DFT results

When M'-LuTaO₄ (space group P2/c, no. 13) (+2% (100) biaxial strain) is calculated with DFT (PBEsol), the electron band mass is 1.93 m_e.

We ran DFT (r2SCAN) on NbMoCr₂N₂ (space group P4mm, no. 99) (-1.5% (001) biaxial strain) and found that its lattice constant a is 2.938 Å, its c-axis length is 7.367 Å, its ρ is 8.380 g/cm3, its avg. NN distance rNN is 2.062 Å, its shortest bond length from N to its first coordination sphere is 1.994 Å and its maximum distance from N to its first-shell neighbors is 2.338 Å.

We ran r2SCAN+rVV10 on Ta₃W₃Cr₂ (space group Immm, no. 71) (using the Ta₃W₃Mo₂ cell parameters) and found that its DOS near EF (about ±0.2 eV) is 0.604 states/eV per atom.

When Au2InGaTe4 (space group I-42m) is calculated with DFT (PBEsol), the bulk modulus B0 is 52 GPa.